Calculated properties

Calculations on wurtz-stannite Cu<sub>2</sub>FeSiS<sub>4</sub> with r2SCAN yield a constant-volume specific heat capacity at 298 K of 0.515 J/g·K.